First-principles data

Calculations on C11H11F3N2O4S (P-1) with r2SCAN+rVV10 yield a calculated energy gap of 3.12 eV.
With r²SCAN, we obtain for ordered Sr0.5Ca0.5CuAs (P-3m1) a pressure derivative of the band gap of -2.3 meV/GPa, a calculated hydrostatic deformation potential of the gap (dE_g/dlnV) of 0.15 eV, a calculated hydrostatic deformation potential of the lowest direct gap (dE/d ln V) of -4.77 eV and a bulk modulus (K) of 64.5 GPa.